Computed values

At the r²SCAN level, Sr2MgSn in Fm-3m, #225 shows an absorption cross section per unit volume of a small sphere in water from 400 to 700 nm of 18 μm²/μm³ and an absorption cross section per unit volume of a small sphere in water from 700 to 1350 nm of 6.7 μm²/μm³. According to r²SCAN, La4CAs in C2/c, #15 has a calculated energy gap of 0.00 eV. According to r²SCAN, Mg2Al in Cmcm, #63 has an average net Bader charge per Al atom of -1.57 e. At the r²SCAN level, Cu12Zn3Ge in P4/mmm, #123 shows an E_f of -0.05 eV per atom. According to r²SCAN, La2RhGa10 in I4/mmm has a reflectivity for light of wavelength 450 nm of 58 %, a reflectivity for light of wavelength 550 nm of 61 %, a reflectivity for light of wavelength 633 nm of 62 % and a reflectivity for light of wavelength 650 nm of 62 %. According to r²SCAN, Ag8Zn3In2 in P2/m, #10 has a L* of 91, a CIELAB a* of 0.00, a CIE b* of 1 and a chroma C* of 1. At the r2SCAN+rVV10 level, SnH4 in C2/c, #15 shows a conduction-band density-of-states effective mass of 1.5 m₀, an effective conduction band density of states (300 K) of 4.5e+19 cm^-3, a CB1–CB2 separation of 0.10 eV, a hole effective mass mp* of 1.5 m₀, a valence-band density-of-states effective mass of 5.3 m₀ and an effective DOS Nv (T = 300 K) of 3.1e+20 cm^-3. According to r²SCAN, Y3Au2 in P4/mbm, #127 (remark: elastically unstable) has a calculated density of 8.68 g/cm^3. According to r²SCAN, BaZr(PO4)2 in P-3, #147 has a mean atomic volume of 14.6 Å3/atom. At the r²SCAN level, NaLi2Np3S6 in C2/m, #12 shows a magnetization of 0.52 T. According to r²SCAN, Ba2CmRuO6 in Fm-3m, #225 has an effective DOS Nv (T = 300 K) of 5.2e+19 cm^-3, a VB1–VB2 splitting in the spin channel of the VBM of 0.00 eV and an absolute energy difference between the majority- and minority-spin VBMs of 0.36 eV. At the r²SCAN level, Y2FePt3Ge4 in P-4m2, #115 shows an unsigned on-site spin magnetic moment (Fe, w/ SOC) of 2.83 μB.